Rh(111)/Pca2_1-Hf$_{0.5}$Zr$_{0.5}$O$_2$(111)/Rh(111) junction in short circuit, 6 cation planes thick, ordered alloy, fcc Rh strained to fit the film, abrupt single-domain model, polarization counted from cubic fluorite, with 1 O added for each outermost cation at its top interface, polarized toward the top interface; PBEsol with a finer k-mesh on r2SCAN+rVV10 geometries (remark: the same calculation in HSE06 missed its lab check); E$_C$ − E$_F$ at the interface that the polarisation points away from: 1.90 eV; electron injection barrier at the electrode to which the polarization points: 2.58 eV; p-type SBH (polarization away from the interface): 2.13 eV; Φ$_p$ (P pointing toward the interface): 1.46 eV
a shorted capacitor of polar (Pca21) Hf0.5Zr0.5O2 (111) between Pt(111) electrodes, 6 cation planes thick, ordered alloy, fcc Pt strained to fit the film, abrupt single-domain model, polarization counted from cubic fluorite, with Y in place of all the outermost cations and 1/2 O removed for each outermost cation at its top interface, polarized away from the top interface; PBEsol with a finer k-mesh on r2SCAN+rVV10 geometries (remark: the same calculation in HSE06 missed its lab check); E$_C$ − E$_F$ at the interface that the polarisation points away from: 3.04 eV; electron injection barrier at the electrode to which the polarization points: 2.14 eV; p-type SBH (polarization away from the interface): 0.97 eV; Φ$_p$ (P pointing toward the interface): 1.86 eV
shorted Hf$_{0.5}$Zr$_{0.5}$O$_2$ FeCAP (Pca21 phase, (001) orientation) with RuAl(110) on both sides, 8 cation planes thick, ordered alloy, CsCl-type RuAl strained to fit the film, abrupt single-domain model, polarization counted from cubic fluorite, with 1 O removed for each outermost cation at its top interface, polarized toward the top interface; r2SCAN+rVV10 (remark: the same calculation in HSE06 missed its lab check); E$_C$ − E$_F$ at the interface that the polarisation points away from: 1.41 eV; electron injection barrier at the electrode to which the polarization points: 0.34 eV; p-type SBH (polarization away from the interface): 3.15 eV; Φ$_p$ (P pointing toward the interface): 4.22 eV
Au(111)/Pca2_1-HfO$_2$(111)/Au(111) junction in short circuit, film: 6 cation layers, single domain, electrodes: FCC Au strained to film, interfaces: abrupt, polarization reference: cubic fluorite; HSE06 band edges on the r2SCAN+rVV10 line-up (remark: this method missed its lab check; the electrode is strained by up to 7.7%; an electrode reconstructed); E$_C$ − E$_F$ at the interface that the polarisation points away from: 3.01 eV; electron injection barrier at the electrode to which the polarization points: 2.46 eV; p-type SBH (polarization away from the interface): 3.10 eV; Φ$_p$ (P pointing toward the interface): 3.66 eV
CoSi$_2$(001)/Pca2_1-Hf$_{0.5}$Zr$_{0.5}$O$_2$(001)/CoSi$_2$(001) junction in short circuit with Si termination of both electrodes, 8 cation planes thick, ordered alloy, fluorite-type CoSi2 strained to fit the film, abrupt single-domain model, polarization counted from cubic fluorite, with 1/2 O removed and 1/2 F added for each outermost cation at its top interface, polarized toward the top interface; r2SCAN+rVV10 (remark: the same calculation in HSE06 missed its lab check; the electrode is strained by up to 5.1%); E$_C$ − E$_F$ at the interface that the polarisation points away from: 1.62 eV; electron injection barrier at the electrode to which the polarization points: 1.87 eV; p-type SBH (polarization away from the interface): 2.97 eV; Φ$_p$ (P pointing toward the interface): 2.73 eV
shorted capacitor of tetragonal (P42/nmc) ZrO2 (100) between O-ended RuO2(100) electrodes, 8 cation planes thick, clamped to the polar phase's lattice, pseudocubic indices, fourfold axis in the plane along the polar phase's long axis, rutile RuO2 strained to fit the film, single domain; HSE06 band edges on the r2SCAN+rVV10 line-up (remark: this method missed its lab check; an electrode reconstructed; an interface reacted; sensitive to spin); conduction band offset from the electrode Fermi level, mean of both interfaces: 3.12 eV; (Φ$_p$,top + Φ$_p$,bottom)/2: 2.60 eV
wurtzite Al$_{0.67}$Sc$_{0.33}$N(0001) film sandwiched between two Mo(110) electrodes under short-circuit boundary conditions, 8 cation planes thick, ordered alloy with zigzag chains of the rarer cation, bcc Mo strained to fit the film, single domain, with Y in place of all the outermost cations at its top interface, polarized toward the top interface; HSE06 band edges on the r2SCAN+rVV10 line-up (remark: this method missed its lab check; an interface reacted); E$_C$ − E$_F$ at the interface that the polarisation points away from: 1.38 eV; electron injection barrier at the electrode to which the polarization points: 2.11 eV; p-type SBH (polarization away from the interface): 2.91 eV; Φ$_p$ (P pointing toward the interface): 2.18 eV
shorted FeCAP made of (001)-oriented Pca21 Hf$_{0.5}$Zr$_{0.5}$O$_2$ and (111)-oriented, tantalum-terminated TaN electrodes, ordered alloy slab spanning 8 cation planes, NaCl-structure TaN constrained to the film's in-plane lattice, one domain, abrupt interfaces, 1/2 extra hydrogen per outermost cation at the top interface, P referenced to cubic fluorite and pointing at that interface; HSE06 band edges on the r2SCAN+rVV10 line-up (remark: this method missed its lab check; an electrode reconstructed); E$_C$ − E$_F$ at the interface that the polarisation points away from: 1.46 eV; electron injection barrier at the electrode to which the polarization points: 1.37 eV; p-type SBH (polarization away from the interface): 4.33 eV; Φ$_p$ (P pointing toward the interface): 4.42 eV